Boltzmann equation in r2SCAN run on sodium copper phosphide Na2CuP (Cmcm) finished: relative coherence contribution to the lattice thermal conductivity at 300 K (BTE, r2SCAN) = 7.13 %, κph anisotropy ratio (max/min, 300 K, r2SCAN-BTE) = 1.60, minimum over directions of the lattice thermal conductivity κl at 300 K from r2SCAN Boltzmann transport = 2.47 W/m-K, r2SCAN Boltzmann-equation mean phonon linewidth relative to frequency at 300 K = 2.57 %, average κL (r2SCAN, 300 K) = 3.05 W/m-K
Boltzmann equation in r2SCAN+rVV10 run on Sr4Se3S (R-3m) finished: relative coherence contribution to the lattice thermal conductivity at 300 K (BTE, r2SCAN) = 1.91 %, κph anisotropy ratio (max/min, 300 K, r2SCAN-BTE) = 1.09, minimum over directions of the lattice thermal conductivity κl at 300 K from r2SCAN Boltzmann transport = 8.32 W/m-K, r2SCAN Boltzmann-equation mean phonon linewidth relative to frequency at 300 K = 0.82 %, direction-averaged lattice contribution to the thermal conductivity at 300 K from Boltzmann transport theory at the r2SCAN level = 8.82 W/m-K
Boltzmann equation in r2SCAN run on NaAlO2 (Pna21) finished: relative coherence contribution to the lattice thermal conductivity at 300 K (BTE, r2SCAN) = 5.77 %, κph anisotropy ratio (max/min, 300 K, r2SCAN-BTE) = 1.42, minimum over directions of the lattice thermal conductivity κl at 300 K from r2SCAN Boltzmann transport = 7.53 W/m-K, r2SCAN Boltzmann-equation mean phonon linewidth relative to frequency at 300 K = 1.76 %, average κL (r2SCAN, 300 K) = 8.98 W/m-K
Boltzmann equation in r2SCAN run on scandium tin telluride Sc2SnTe4 (C2/m) finished: relative coherence contribution to the lattice thermal conductivity at 300 K (BTE, r2SCAN) = 11.43 %, κph anisotropy ratio (max/min, 300 K, r2SCAN-BTE) = 1.65, minimum over directions of the lattice thermal conductivity κl at 300 K from r2SCAN Boltzmann transport = 0.85 W/m-K, r2SCAN Boltzmann-equation mean phonon linewidth relative to frequency at 300 K = 3.69 %, average κL (r2SCAN, 300 K) = 1.09 W/m-K